Simulation summary

The (010) facet of Pd4BiAs3 [Imm2] (slab thickness = 12.0 Å) was studied in HSE12s, where its N(E) within ~0.2 eV of EF equals 0.446 states/eV per atom.
RuIr3 [Pm-3m] was studied in OFR2, where its N(E) within ~0.2 eV of EF equals 0.953 states/eV per atom and its average Fermi velocity equals 6.562 10⁵ m/s.
The (110) facet of WMo9 [P4/mmm] (slab thickness = 6.6 Å) was studied in HSE06 (remark: doubtful), where its N(E) within ~0.2 eV of EF equals 0.575 states/eV per atom.
Within r2SCAN+SOC, Sc2HfGe2 [P4/mbm] is found to have a N(E) within ~0.2 eV of EF of 0.810 states/eV per atom.
The (10-11) facet of EuCd2Sb2 [P-3m1] (slab thickness = 10.7 Å) was studied in PBEsol (remark: doubtful), where its N(E) within ~0.2 eV of EF equals 0.563 states/eV per atom.
Within r²SCAN, the (11-20) facet of TiCo2Al2 [R3m] (slab thickness = 6.9 Å) (remark: doubtful: the cells may differ in a second way, such as a distortion that only some of them made, so their differences needn't come from the stated change) is found to have a N(E) within ~0.2 eV of EF of 0.731 states/eV per atom, a spin polarization around the Fermi energy of -18.13 % and a highest spin moment of any atom of 1.564 μB.
Fe3Pt2Pd [P4/mmm] was studied in PBEsol, where its N(E) within ~0.2 eV of EF equals 0.636 states/eV per atom, its spin polarization around the Fermi energy equals -43.87 %, its Hill-averaged shear modulus GH equals 105.1 GPa, its VRH Young's modulus equals 272.1 GPa, its C11 equals 418.9 GPa and its C12 equals 81.80 GPa.
Within r²SCAN, the (001) surface of Co3PtNi2 [I41/amd] (5.3 Å film) is found to have a N(E) within ~0.2 eV of EF of 0.874 states/eV per atom, a spin polarization around the Fermi energy of -72.62 % and a highest spin moment of any atom of 2.179 μB.
Within r²SCAN, the (110) facet of Fe2Pt3Ni [P4/mmm] (slab thickness = 7.6 Å) is found to have a N(E) within ~0.2 eV of EF of 0.995 states/eV per atom, a spin polarization around the Fermi energy of -60.02 % and a highest spin moment of any atom of 3.447 μB.
Within LDA, the (101) facet of AuIn8 [I4/mmm] (slab thickness = 8.2 Å) (remark: doubtful) is found to have a N(E) within ~0.2 eV of EF of 0.390 states/eV per atom.
Within rev-vdW-DF2, La2Ir [P-3m1] is found to have a N(E) within ~0.2 eV of EF of 0.773 states/eV per atom and an average Fermi velocity of 3.953 10⁵ m/s.
Within LDA, BiGaSnTe [R3m] is found to have a N(E) within ~0.2 eV of EF of 0.123 states/eV per atom, a Hill-averaged shear modulus GH of 13.60 GPa, a VRH Young's modulus of 35.70 GPa, a C11 of 54.23 GPa, a C12 of 22.94 GPa and a C13 of 19.63 GPa.
Within rev-vdW-DF2, the (100) facet of SrMgPtGa2 [Imm2] (slab thickness = 8.7 Å) is found to have a N(E) within ~0.2 eV of EF of 0.667 states/eV per atom.
The (100) facet of VCoNi2Si5 [Imm2] (slab thickness = 5.7 Å) was studied in PBEsol, where its N(E) within ~0.2 eV of EF equals 0.491 states/eV per atom.
Within rev-vdW-DF2, the (101) facet of ZrNi2Ge3 [I4/mmm] (slab thickness = 7.7 Å) is found to have a N(E) within ~0.2 eV of EF of 0.661 states/eV per atom.
Within r²SCAN, CaAuBi2 [I4/mmm] is found to have a N(E) within ~0.2 eV of EF of 0.467 states/eV per atom, a Hill-averaged shear modulus GH of 11.84 GPa, a VRH Young's modulus of 32.89 GPa, a C11 of 75.90 GPa, a C12 of 39.71 GPa and a C13 of 40.34 GPa.
Within PBEsol, Pd3NiCu2 [P4/mmm] is found to have a N(E) within ~0.2 eV of EF of 0.859 states/eV per atom, a spin polarization around the Fermi energy of -55.85 %, a Hill-averaged shear modulus GH of 42.64 GPa, a VRH Young's modulus of 119.1 GPa, a C11 of 207.1 GPa and a C12 of 179.1 GPa.
Within LDA, the (110) surface of Zr2TiAl [Fm-3m] (7.2 Å film) is found to have a N(E) within ~0.2 eV of EF of 1.549 states/eV per atom, a spin polarization around the Fermi energy of 2.32 % and a highest spin moment of any atom of 1.506 μB.
Co4Pt4Ni [I4/mmm] was studied in PBEsol, where its N(E) within ~0.2 eV of EF equals 0.964 states/eV per atom, its spin polarization around the Fermi energy equals -40.48 %, its Hill-averaged shear modulus GH equals 105.0 GPa, its VRH Young's modulus equals 276.6 GPa, its C11 equals 414.3 GPa and its C12 equals 145.9 GPa.
Within r²SCAN, Pd4Au3Al [I4/mmm] is found to have a N(E) within ~0.2 eV of EF of 0.191 states/eV per atom.
The (110) surface of MnPdGa2 [P4/mmm] (5.9 Å film) was studied in LDA, where its N(E) within ~0.2 eV of EF equals 0.717 states/eV per atom, its spin polarization around the Fermi energy equals -21.84 % and its highest spin moment of any atom equals 3.172 μB.
Within HSE06, the (110) facet of Fe3Pt2Ni [P4/mmm] (slab thickness = 5.6 Å) is found to have a N(E) within ~0.2 eV of EF of 0.373 states/eV per atom, a spin polarization around the Fermi energy of -52.12 % and a highest spin moment of any atom of 3.536 μB.
The (101) facet of Ta4Pt5Zn [P4/mmm] (slab thickness = 11.1 Å) was studied in r²SCAN, where its N(E) within ~0.2 eV of EF equals 0.612 states/eV per atom.
Fe5Co4Pd [P4/m] was studied in HSE06, where its N(E) within ~0.2 eV of EF equals 0.326 states/eV per atom, its spin polarization around the Fermi energy equals -28.50 % and its highest spin moment of any atom equals 3.456 μB.
The (100) surface of TiFe2Al5 [I4/mmm] (9.8 Å film) was studied in PBEsol, where its N(E) within ~0.2 eV of EF equals 0.897 states/eV per atom, its spin polarization around the Fermi energy equals -33.35 % and its highest spin moment of any atom equals 2.234 μB.
A thin film exposing the (11-20) face of Zr3O (ca. 11 Å thick) was studied in rev-vdW-DF2, where its N(E) within ~0.2 eV of EF equals 0.880 states/eV per atom.
The (010) facet of TiV4Cr [C2/m] (slab thickness = 8.3 Å) was studied in PBEsol, where its N(E) within ~0.2 eV of EF equals 1.364 states/eV per atom.
Within r²SCAN, the (0001) surface of TiCo3 [R-3m] (18.4 Å film) (remark: doubtful) is found to have a N(E) within ~0.2 eV of EF of 0.824 states/eV per atom, a spin polarization around the Fermi energy of -73.17 % and a highest spin moment of any atom of 1.590 μB.
hexagonal GdPdAl was studied in PBEsol+SOC, where its N(E) within ~0.2 eV of EF equals 0.722 states/eV per atom, its highest spin moment of any atom equals 6.777 μB and its magnitude of the largest atomic orbital magnetic moment equals 0.047 μB.
The (001) facet of AuAg3 [Cmcm] (slab thickness = 9.4 Å) was studied in TM, where its N(E) within ~0.2 eV of EF equals 0.237 states/eV per atom.
The (100) facet of Fe2Pd8Ag [C2/m] (slab thickness = 6.6 Å) was studied in PBEsol+SOC, where its N(E) within ~0.2 eV of EF equals 0.768 states/eV per atom, its highest spin moment of any atom equals 3.348 μB and its magnitude of the largest atomic orbital magnetic moment equals 0.082 μB.
Within HSE06, Fe3CoPt4 [P4/mmm] is found to have a N(E) within ~0.2 eV of EF of 0.413 states/eV per atom, a spin polarization around the Fermi energy of -46.97 % and a highest spin moment of any atom of 3.490 μB.